Calculated properties

* SnCd4SeTe4 (space group R3m): GGA-PBEsol density ρ 7.182 g/cm^3, mean nearest-neighbour distance 2.960 Å, a-axis lattice constant 4.227 Å, c lattice constant 51.90 Å, mean Cd-site bond distance (CN = 6) 2.974 Å
* CrVN2 (chromium vanadium nitride) (space group I4mm): GGA-PBEsol density ρ 5.433 g/cm^3, mean nearest-neighbour distance 1.919 Å, a-axis lattice constant 2.664 Å, c lattice constant 11.28 Å, mean V-site bond distance (CN = 5) 1.992 Å